Compound, Symmetry, System, Functional, Remark, Result
4H-carborundum, P63mc, "N–F defect pair (N_C–F_C), 4H host, C1-symmetric defect of net charge -1", DFT (r2SCAN), -, bond length F-Si (the shortest at the defect) 1.639 Å; mean distance from N to 2 Si neighbours (for the defect's N) 1.751 Å; net spin moment 1 μB
amorphous Si3N4 with 4.3 F and 4.3 NH per nm², -, "F atom (bonded to Si of the surface) of reacted WF6 (split into F5W (on N) and F (on Si)), coverage 0.86 per nm²", r²SCAN+rVV10, "one small patch, and a learned potential made the glass; the surface is metastable, as it has a lower form; other products may be lower", bond length F-Si (to the surface) 1.60 Å; height above the adsorbate-free surface's top heavy atom -0.5 Å
diamond cubic elemental silicon, Fd-3m, "F–S defect pair (F_i–S_Si), q = 0, point group C1, approximately Cs", DFT (r2SCAN), -, "bond length F-Si (at the defect, 64-site cell, one k-point) 1.628 Å; mean distance from S to 3 Si neighbours (for the defect's S, 64-site cell, one k-point) 2.309 Å; net spin moment 1 μB"
"TiO2(101) (anatase, clean surface)", -, "F atom (in F3Si; bonded to Si, and to Ti of the surface) of reacted SiF4 (split into F3Si (on O and Ti) and F (on Ti)), adsorbed at a surface density of 0.86 × 10¹⁴ per cm²", r²SCAN+rVV10, other products may be lower, bond length F-Si 1.60 Å; bond length F-Ti (to the surface) 2.46 Å; height above the adsorbate-free surface's top heavy atom 1.2 Å